DFT results

According to LAK on r²SCAN geometries, a Ga atom (bonded to 4 O; 3.96 Å from the defect) at an O vacancy (charge 0; the missing O was bonded to 2 Ga and 1 Zn; nearest metals Ga at 1.5 Å, Ga at 1.6 Å, Zn at 2.7 Å, Ga at 3.0 Å and Ga at 3.5 Å) in amorphous multicomponent oxide with In, Ga and Zn cations in a mole ratio of 1:4:1 (remark: such values missed their lab check; a learned potential made the glass) has a quadrupole coupling C_Q of ⁷¹Ga of 15.7 MHz.
At the r²SCAN level, a Ga atom (bonded to 4 O; 2.94 Å from the defect) at interstitial H (charge -1; as a hydroxyl; nearest metals Ga at 2.5 Å, In at 2.5 Å, In at 2.9 Å, In at 2.9 Å and Ga at 2.9 Å) in amorphous In-Ga oxide (In:Ga = 2:1) (remark: such values missed their lab check; a learned potential made the glass; metals trap two of the electrons, and in HSE06 such forms are almost never as stable as charge +1; includes a lasting rearrangement of the glass) shows a quadrupole coupling C_Q of ⁷¹Ga of -14.7 MHz and a field-gradient asymmetry η of 0.85.
At the LAK on r²SCAN geometries level, a Ga atom (with a share of the trapped electrons; neighbours O at 1.87, 1.89 and 1.94 Å; nearest metal Ga at 2.43 Å; 1.31 Å from the defect) at an O vacancy (charge 0; the missing O was bonded to 3 Ga; nearest metals Ga at 1.3 Å, Ga at 1.8 Å, Ga at 2.9 Å, Zn at 3.4 Å and Ga at 3.5 Å) in amorphous Ga-Zn oxide (Ga:Zn = 2:1) (remark: such values missed their lab check; a learned potential made the glass; includes a lasting rearrangement of the glass; the sign means little, as η is near 1) shows a quadrupole coupling C_Q of ⁷¹Ga of 20.5 MHz and a field-gradient asymmetry η of 0.99.
According to HSE06 on r²SCAN geometries, a Ga atom (bonded to 4 O; 3.96 Å from the defect) at an O vacancy (charge 0; the missing O was bonded to 3 Ga; nearest metals Ga at 1.5 Å, Ga at 2.0 Å, Ga at 2.1 Å, In at 3.5 Å and Ga at 3.7 Å) in a-InGaO (In:Ga = 1:5) (remark: such values missed their lab check; a learned potential made the glass) has a quadrupole coupling C_Q of ⁷¹Ga of 16.1 MHz.